First-principles data

r2SCAN run on alpha-Al2O3 (R-3c), F on O's site next to La on Al's site, charge +1 (remark: such values missed their lab check, which had only other elements) finished: defect-induced change in the 2p binding energy of one aluminum atom 2.3 Å from the center of the defect (initial-state model, relative to the perfect crystal) = 0.71 eV, defect-induced change in the 2p binding energy of one aluminum atom 2.5 Å from the center of the defect (initial-state model, relative to the perfect crystal) = 0.48 eV, defect-induced change in the 2p binding energy of one aluminum atom 2.9 Å from the center of the defect (initial-state model, relative to the perfect crystal) = 0.71 eV
r2SCAN run on 2H-aluminum nitride, complex of a substitutional Zn impurity at the Al site and a substitutional C impurity at the N site, charge state 0 (remark: such values missed their lab check, which had only other elements; the ground state's spin is unsure) finished: Al 2p ΔBE (initial state, defective minus perfect crystal, 3-atom average at 2.4 Å from the defect center) = -0.27 eV, defect-induced change in the 2p binding energy of one aluminum atom 3.3 Å from the center of the defect (initial-state model, relative to the perfect crystal) = -0.16 eV, Al 2p ΔBE (initial state, defective minus perfect crystal, 3-atom average at 3.9 Å from the defect center) = 0.04 eV, defect-induced change in the 2p binding energy of one aluminum atom 4.0 Å from the center of the defect (initial-state model, relative to the perfect crystal) = 0.15 eV
r2SCAN run on rhombohedral perovskite lanthanum aluminate, complex of an Al vacancy and a substitutional F impurity at the O site, charge state -2 (remark: such values missed their lab check, which had only other elements) finished: defect-induced change in the 2p binding energy of one aluminum atom 3.9 Å from the center of the defect (initial-state model, relative to the perfect crystal) = -0.46 eV, defect-induced change in the 2p binding energy of one aluminum atom 4.0 Å from the center of the defect (initial-state model, relative to the perfect crystal) = -0.46 eV, defect-induced change in the 2p binding energy of one aluminum atom 4.8 Å from the center of the defect (initial-state model, relative to the perfect crystal) = -0.46 eV